Simulation summary

crystal	case	functional	result
fluorinated anatase TiO2(101), with 5.2 terminal F and 5.2 bridging F per nm²	recoil ejection of O from the surface, O sitting 1.99 Å below the top atom, 3-fold coordinated to substrate Ti, one run after a 11.64 eV kick straight out along the normal, lateral cell area 1.16 nm², 0 K	r2SCAN molecular dynamics	surface-normal KE of O (t = 4.6 fs) 10.75 eV; surface-normal KE of O (t = 9.59 fs) 8.01 eV; surface-normal KE of O (t = 14.62 fs) 4.70 eV; surface-normal KE of O (t = 22.68 fs) 2.88 eV; surface-normal KE of O (t = 32.88 fs) 1.70 eV; surface-normal KE of O (t = 43.87 fs) 1.01 eV
Si0.5Ge0.5(100)-(2 × 1) with singly H-capped dimer atoms and 6.5 × 10¹⁴ cm⁻² of added O	recoil ejection of O from the surface, O sitting 1.21 Å below the top atom, 2-fold coordinated to substrate Si, one run after a 12.02 eV kick straight out along the normal, lateral cell area 1.22 nm², 0 K	r2SCAN molecular dynamics	surface-normal KE of O (t = 71.88 fs) 0.32 eV; surface-normal KE of O (t = 99.82 fs) 0.24 eV